DFT results

When an As vacancy near the HfO2/In-terminated InAs(001) interface (at 1.9 Å into InAs off interface 1, the cation-terminated InAs (001) upper face bordering HfO2, with bonds to 4 In) is calculated with hybrid DFT (HSE06) (remark: one site in one model; not converged with the cell's size; this method missed its lab check), the defect transition level (+3/+1) above EV of InAs is 0.16 eV, the CTL (+3/+1) depth below the InAs CBM is 0.08 eV, the ε(+3/+1) − E_VBM, a-HfO2 is 2.64 eV and the (+3/+1) charge transition level below the CBM of amorphous HfO2 is 2.91 eV.